DFT results

| Crystal | Symmetry | Method | Formation energy per atom [eV atom⁻¹] |
|---|---|---|---|
| tetragonal AgLa5Ru2 | I4/mcm | r²SCAN | -0.30 |